DFT results

Crystal	Space group	Case	Functional	Result	measured
AlBNSb	P3m1	5 GPa	r²SCAN+D3(BJ)	average DOS within approximately ±0.2 eV of the Fermi level 0.073 states/eV per atom	-
tungsten triselenide	P4/ncc	-	RPBE	calculated minimum vertical band gap 0.655 eV	-
rock-salt potassium chloride	-	-	GW (G0W0@LDA)	calculated E_g 7.98 eV	band gap = 8.48 eV (NaCl structure)
Al₂SeS	P3m1	lattice parameters set to Ga₂SeS values	PBE+D3(BJ)	calculated E_g 1.09 eV	-
NaTlMnO2	P21/c	-	PBE+U	volume per atom 16.3 Å³ per atom	-
lead tin mercury telluride Pb₂SnHgTe₄	P4mm	-	MACE-MPA-0 (machine-learned potential)	volume per atom 33.4 Å³ per atom	-
GaCu₂BS₄	I4̄	-	PET-MAD-S 1.6 (machine-learned potential)	ΔH_f -0.60 eV/atom	-
InTe	-	sheet	PET-OMat-S (machine-learned potential)	lowest optical-branch frequency at the BZ center (negative for an imaginary mode) 30.45 cm^-1	-